Relaxed structures from a DFT study of a free-standing 1.18 nm diameter [110] nanowire of Os2Al3 (I4/mmm); 35 atoms per repeat

They can include metastable forms, forms that only their symmetry keeps from distorting, and reference structures, such as a clean host or a free molecule. Many lattices were held, and may come from another functional.

A wire (21 Al and 14 Os atoms), relaxed in PBEsol:
35
Lattice="4.3928 0 0 0 23.2 0 0 -11.6 20.0918" pbc="T F F"
Al 2.196 3.434 5.445
Al 0 5.325 5.635
Al 2.196 7.741 5.636
Al 0 9.848 5.821
Os 0 2.913 6.771
Os 2.196 5.505 6.779
Os 0 7.525 6.843
Os 2.196 9.725 7.039
Os 2.196 1.638 7.227
Al 0 0.839 8.346
Al 0 5.427 8.361
Al 2.196 7.634 8.378
Al 0 9.887 8.43
Al 2.196 3.601 8.469
Os 2.196 1.202 9.678
Os 2.196 9.848 9.77
Os 0 3.257 9.871
Os 2.196 5.556 9.889
Os 0 7.626 9.881
Al 0 0.812 10.926
Al 2.196 3.362 11.134
Al 0 5.388 11.12
Al 2.196 7.819 11.102
Al 0 9.963 11.119
Al 2.196 1.186 12.458
Al 2.196 5.611 12.528
Al 0 7.586 12.475
Al 2.196 10.155 12.481
Al 0 3.066 12.656
Os 2.196 3.398 13.708
Os 0 9.637 13.717
Os 0 5.44 13.827
Os 2.196 7.841 13.798
Al 2.196 5.612 15.125
Al 0 7.592 15.163

A wire (21 Al and 14 Os atoms), relaxed in r2SCAN:
35
Lattice="4.3928 0 0 0 23.2 0 0 -11.6 20.0918" pbc="T F F"
Al 2.196 3.429 5.439
Al 0 5.328 5.642
Al 2.196 7.739 5.647
Al 0 9.833 5.805
Os 0 2.916 6.752
Os 2.196 5.493 6.771
Os 0 7.531 6.842
Os 2.196 9.737 7.015
Os 2.196 1.636 7.226
Al 0 0.858 8.357
Al 0 5.433 8.363
Al 2.196 7.647 8.38
Al 0 9.856 8.425
Al 2.196 3.594 8.469
Os 2.196 1.194 9.682
Os 2.196 9.855 9.792
Os 0 3.266 9.876
Os 2.196 5.551 9.887
Os 0 7.635 9.886
Al 0 0.823 10.929
Al 2.196 3.363 11.133
Al 0 5.407 11.123
Al 2.196 7.8 11.102
Al 0 9.96 11.13
Al 2.196 1.188 12.441
Al 2.196 5.598 12.532
Al 0 7.615 12.497
Al 2.196 10.102 12.489
Al 0 3.083 12.647
Os 2.196 3.378 13.714
Os 0 9.693 13.728
Os 0 5.445 13.827
Os 2.196 7.795 13.806
Al 2.196 5.598 15.114
Al 0 7.623 15.137

A wire (21 Al and 14 Os atoms, net moment 1.3 μB), relaxed in r2SCAN:
35
Lattice="4.3928 0 0 0 23.2 0 0 -11.6 20.0918" pbc="T F F"
Al 2.196 3.406 5.493
Al 0 5.34 5.635
Al 2.196 7.737 5.648
Al 0 9.83 5.804
Os 0 3.053 6.783
Os 2.196 5.501 6.784
Os 0 7.533 6.84
Os 2.196 9.738 7.019
Os 2.196 1.556 7.226
Al 0 0.872 8.314
Al 2.196 3.567 8.449
Al 0 5.418 8.357
Al 2.196 7.638 8.378
Al 0 9.848 8.422
Os 2.196 1.19 9.693
Os 2.196 9.849 9.788
Os 0 3.272 9.89
Os 2.196 5.541 9.889
Os 0 7.631 9.885
Al 0 0.839 10.909
Al 2.196 3.36 11.131
Al 0 5.41 11.122
Al 2.196 7.788 11.098
Al 0 9.957 11.123
Al 2.196 1.191 12.431
Al 2.196 5.59 12.535
Al 0 7.62 12.496
Al 2.196 10.089 12.486
Al 0 3.093 12.646
Os 2.196 3.375 13.727
Os 0 9.706 13.722
Os 0 5.448 13.831
Os 2.196 7.787 13.806
Al 2.196 5.593 15.116
Al 0 7.636 15.128
